DFT results

1. Zr$_3$InN (zirconium indium nitride) (Pm$\bar{3}$m): r2SCAN root mean square Fermi velocity 2.12 10⁵ m/s, ω$_p$,a 2.24 eV, plasma frequency along the b axis 2.24 eV, ħω_p,c 2.24 eV